DFT results

Q: What does r2SCAN+rVV10 give for TiTa2S6 (C2/m)?
A: The volume is 19.9 Å³ per atom.

Task: estimate the r2SCAN+rVV10 result for a random mixed crystal of Pb0.25Mn0.75S (Fm-3m).
Answer: volume 19.6 Å³ per atom